{"compound": "LaY2Tl3Se6", "space_group": "C2/m", "method": "r²SCAN", "heat of formation [eV per atom]": -1.63}
{"compound": "MgTiO3", "space_group": "C2/m", "method": "LDA", "remark": "doubtful: it includes the strain energy of another functional's geometry", "heat of formation [eV per atom]": -3.20, "experiment": "MgTiO3 (trigonal, R-3): formation enthalpy = -1572.6 kJ/mol (298 K)"}
{"compound": "CsNaOsO4", "space_group": "I-4", "method": "LDA", "remark": "doubtful: it includes the strain energy of another functional's geometry", "heat of formation [eV per atom]": -1.50}
{"compound": "CdHgTe2", "space_group": "P3m1", "method": "GGA-PBEsol", "heat of formation [eV per atom]": -0.26}
{"compound": "FeGa", "space_group": "Cmcm", "method": "r2SCAN+rVV10", "remark": "not the ground state", "heat of formation [eV per atom]": 0.04}
{"compound": "Sr2PtO4", "space_group": "Cmmm", "method": "r²SCAN", "heat of formation [eV per atom]": -2.08}
{"compound": "FeB-type HfSi", "space_group": "Pnma", "method": "r²SCAN", "heat of formation [eV per atom]": -0.86, "experiment": "formation enthalpy = -142 kJ/mol (298 K)"}
{"compound": "AlGaSTe2", "space_group": "Cc", "method": "MACE-MPA-0 (machine-learned potential)", "heat of formation [eV per atom]": -0.53}
{"compound": "B2PSb", "space_group": "I-42d", "method": "vdW-DF2", "heat of formation [eV per atom]": 0.10}
{"compound": "Rb2AuCuS2", "space_group": "C2/m", "method": "SOGGA11", "heat of formation [eV per atom]": -0.63}
{"compound": "BiSb3P4Te4", "space_group": "P1", "method": "r2SCAN+D3(BJ)", "heat of formation [eV per atom]": 0.10}
{"compound": "Mg2AuIn", "space_group": "P4/mmm", "method": "r²SCAN", "heat of formation [eV per atom]": -0.33}
{"compound": "Cs3Rb2LiSb2", "space_group": "R-3m", "method": "rev-vdW-DF2", "heat of formation [eV per atom]": -0.49}
{"compound": "InGaSSe2", "space_group": "Cc", "method": "SevenNet-l3i5 (machine-learned potential)", "heat of formation [eV per atom]": -0.55}
{"compound": "Li2ScGaTe4", "space_group": "I-4", "method": "PET-OMat-S (machine-learned potential)", "heat of formation [eV per atom]": -0.82}
{"compound": "CsRbK2MgAs2", "space_group": "R3m", "method": "SCAN+rVV10", "remark": "doubtful: it includes the strain energy of another functional's geometry", "heat of formation [eV per atom]": -0.50}